{"formula": "In2Ga2GeO8", "sg": "C2/m", "case": "(001)-plane biaxial strain: -2%", "xc": "PBEsol+D3", "directionally averaged hole effective mass (harmonic mean) [m₀]": 3.728}
{"formula": "ordered Cd0.4Zn0.6Se", "sg": "I-4m2", "case": "+3.6% (001) biaxial strain, out-of-plane dimension fixed", "xc": "r2SCAN+D3(BJ)", "directionally averaged hole effective mass (harmonic mean) [m₀]": 0.263, "E_strained − E_unstrained [meV atom⁻¹]": 24.01, "half-trace of the in-plane stress tensor (compression negative) [GPa]": 4.014}
{"formula": "C9H11ClN2O", "sg": "P-1", "xc": "r2SCAN+D4", "remark": "doubtful", "directionally averaged hole effective mass (harmonic mean) [m₀]": 1.950}
{"formula": "C18H14O2Se2", "sg": "P-1", "case": "(001)-plane biaxial strain: +3%", "xc": "r2SCAN+D3(BJ)", "remark": "doubtful", "directionally averaged hole effective mass (harmonic mean) [m₀]": 1.147}
{"formula": "BaAu2SiS3Se", "sg": "P1", "xc": "SG4", "directionally averaged hole effective mass (harmonic mean) [m₀]": 0.373}
{"formula": "Sr2AlNbO6", "sg": "Fm-3m", "case": "-1.5% biaxial strain in the (001) plane", "xc": "LAK", "remark": "doubtful", "directionally averaged hole effective mass (harmonic mean) [m₀]": 1.179}
{"formula": "Pb4Sn3Te7", "sg": "R3m", "xc": "r²SCAN", "remark": "doubtful", "directionally averaged hole effective mass (harmonic mean) [m₀]": 0.092}
{"formula": "C2HgN2", "sg": "I-42d", "case": "sheared by +3% between the [110] and [001] axes", "xc": "r2SCAN+D3(BJ)", "directionally averaged hole effective mass (harmonic mean) [m₀]": 2.288, "E_strained − E_unstrained [meV atom⁻¹]": 0.244, "shear stress σs [GPa]": 0.124}
{"formula": "CS2", "sg": "P4_2/mnm", "xc": "rev-vdW-DF2", "remark": "doubtful", "directionally averaged hole effective mass (harmonic mean) [m₀]": 1.158}
{"formula": "La2YBiO4Te2", "sg": "Amm2", "xc": "GGA-PBEsol", "directionally averaged hole effective mass (harmonic mean) [m₀]": 0.633}
{"formula": "Cs2CoSeSF", "sg": "Cm", "xc": "r2SCAN+rVV10", "remark": "doubtful", "directionally averaged hole effective mass (harmonic mean) [m₀]": 4.072}
{"formula": "chalcopyrite CuAlSe2", "sg": "I-42d", "case": "(100)-plane biaxial strain: +3%", "xc": "optB86b-vdW+U", "directionally averaged hole effective mass (harmonic mean) [m₀]": 0.367}
{"formula": "C5H8Te3", "sg": "C2/c", "xc": "optB88-vdW", "directionally averaged hole effective mass (harmonic mean) [m₀]": 1.419}
{"formula": "Ac2NOCl", "sg": "P3m1", "xc": "r²SCAN", "directionally averaged hole effective mass (harmonic mean) [m₀]": 5.779, "G_VRH [GPa]": 28.87, "modulus of elasticity (Hill average) [GPa]": 75.25, "c11 [GPa]": 122.4, "c12 [GPa]": 69.61}
{"formula": "C10Br8N2", "sg": "P2_1/c", "case": "pressure: 1 GPa", "xc": "rVV10", "remark": "doubtful", "directionally averaged hole effective mass (harmonic mean) [m₀]": 2.700}
{"formula": "Na3Ba3Sb2Bi", "sg": "P-62m", "case": "sheared by +2.4% between the [11-20] and [0001] axes", "xc": "GGA-PBEsol", "directionally averaged hole effective mass (harmonic mean) [m₀]": 0.203, "E_strained − E_unstrained [meV atom⁻¹]": 1.489, "shear stress σs [GPa]": 0.573}
{"formula": "C16H14IN3Se2", "sg": "P1", "xc": "r2SCAN+D3(BJ)", "remark": "doubtful", "directionally averaged hole effective mass (harmonic mean) [m₀]": 4.072}
{"formula": "NaP3O4Br2", "sg": "Amm2", "xc": "mTASK", "directionally averaged hole effective mass (harmonic mean) [m₀]": 0.735}
{"formula": "NaLaIn2Cl6", "sg": "R3", "xc": "GGA-PBEsol", "remark": "doubtful", "directionally averaged hole effective mass (harmonic mean) [m₀]": 4.131}
{"formula": "TlAlPo2", "sg": "I4/mcm", "xc": "r²SCAN", "directionally averaged hole effective mass (harmonic mean) [m₀]": 0.496, "50th-percentile optical transition energy [eV]": 3.376}
{"formula": "AlN", "sg": "F-43m", "xc": "DFT-LDA", "remark": "doubtful", "directionally averaged hole effective mass (harmonic mean) [m₀]": 0.666}
{"formula": "BaZnGe2O6", "sg": "R-3", "xc": "GGA-PBEsol", "remark": "doubtful", "directionally averaged hole effective mass (harmonic mean) [m₀]": 1.942}
{"formula": "C3H12BN", "sg": "R3m", "xc": "SCAN+rVV10", "remark": "doubtful", "directionally averaged hole effective mass (harmonic mean) [m₀]": 3.151}
{"formula": "Li4In2Al2Se3S5", "sg": "P1", "xc": "r²SCAN", "remark": "doubtful", "directionally averaged hole effective mass (harmonic mean) [m₀]": 0.739}
{"formula": "MgSc2SiS6", "sg": "R-3", "xc": "GGA-PBEsol", "directionally averaged hole effective mass (harmonic mean) [m₀]": 0.392, "G_VRH [GPa]": 32.77, "modulus of elasticity (Hill average) [GPa]": 84.50, "c11 [GPa]": 105.1, "c12 [GPa]": 40.47}
{"formula": "MgBe4SSe4", "sg": "R3m", "xc": "EV93", "directionally averaged hole effective mass (harmonic mean) [m₀]": 0.668}
{"formula": "Sc6WO12 (scandium tungsten oxide)", "sg": "R-3", "xc": "LAK", "directionally averaged hole effective mass (harmonic mean) [m₀]": 1.158}
{"formula": "GeZrF6", "sg": "Cmme", "xc": "r²SCAN", "remark": "doubtful", "directionally averaged hole effective mass (harmonic mean) [m₀]": 1.490}
{"formula": "Pb4H6Cl10Si4", "sg": "P-1", "case": "pressure: 3 GPa", "xc": "rVV10", "remark": "doubtful", "directionally averaged hole effective mass (harmonic mean) [m₀]": 0.550}
{"formula": "Pb5S2SeTe2", "sg": "I4mm", "case": "(110)-plane biaxial strain: +3%", "xc": "GGA-PBEsol", "remark": "doubtful", "directionally averaged hole effective mass (harmonic mean) [m₀]": 0.229}
{"formula": "C16H11IO", "sg": "P1", "xc": "r2SCAN+D3(BJ)", "directionally averaged hole effective mass (harmonic mean) [m₀]": 2.437}
{"formula": "NaIn3As2Se2", "sg": "P-4m2", "case": "on the lattice of CuIn3As2Se2", "xc": "DFT-LDA", "directionally averaged hole effective mass (harmonic mean) [m₀]": 0.201}